Simulation summary

Na2ScAsSe2S2 (space group P2/m, #10)
functional: r2SCAN meta-GGA
orientationally averaged effective hole mass (harmonic average): 0.409 m_e